DFT results

## Si2C3 (Cm), neutral C-site vacancy (V_C) (site 2 of 6), 50-atom cell
HSE12 results
calculated HOMO-LUMO energy gap ΔEHL: 0.754 eV

## In3P2Sb (P2_1), Ge substituting for Sb (Ge_Sb), 1 in 4
DFT-LDA results
calculated HOMO-LUMO energy gap ΔEHL: 0.000 eV

## K2AcBiSe4 (P2/m), neutral Bi-site vacancy (V_Bi), 32-atom cell
HSE06 hybrid DFT results
remark: doubtful: the k-mesh, or the interpolation on it, may be too coarse
calculated HOMO-LUMO energy gap ΔEHL: 0.044 eV
net spin magnetisation per cell: 1 μB
maximum local spin moment: 0.246 μB

## Na2AuSb (Cmcm), Ge substituting for Sb (Ge_Sb), 25% Ge
revTPSS results
calculated HOMO-LUMO energy gap ΔEHL: 0.000 eV

## TaNb5AsP5 (P1)
r2SCAN meta-GGA results
calculated HOMO-LUMO energy gap ΔEHL: 0.000 eV

## CaRuO4 (I4_1)
HSE06 hybrid DFT results
calculated HOMO-LUMO energy gap ΔEHL: 2.047 eV
maximum local spin moment: 1.149 μB

## In2NP (Pmm2), neutral In interstitial (In_i), 24-atom cell
r2SCAN meta-GGA results
calculated HOMO-LUMO energy gap ΔEHL: 0.000 eV

## BaInSnH (P3m1), Ga substituting for In, 16.7% Ga
PBEsol+D3 results
calculated HOMO-LUMO energy gap ΔEHL: 0.166 eV

## BaCrP2O7 (P-1), Ga substituting for Cr, 1 in 4
HSE06 hybrid DFT results
remark: doubtful: two programs disagree under PBEsol
calculated HOMO-LUMO energy gap ΔEHL: 1.856 eV
net spin magnetisation per cell: 13 μB

## Sr5Ca (Pmmn), Ti substituting for Ca (Ti_Ca), 1 in 4
HSE06 hybrid DFT results
remark: doubtful
calculated HOMO-LUMO energy gap ΔEHL: 0.045 eV
net spin magnetisation per cell: 2 μB

## RuGaF6 (R-3), neutral F interstitial (F_i), 32-atom cell
DFT (PBEsol) results
calculated HOMO-LUMO energy gap ΔEHL: 0.035 eV

## stannite Cu2CdSiTe4 (I-42m), Re substituting for Cd (Re_Cd), 1 in 4
HSE06 hybrid DFT results
remark: doubtful: the moment doesn't fit the electron count, so bands are partly filled on this k-mesh
calculated HOMO-LUMO energy gap ΔEHL: 0.000 eV
net spin magnetisation per cell: 1.25 μB
maximum local spin moment: 1.054 μB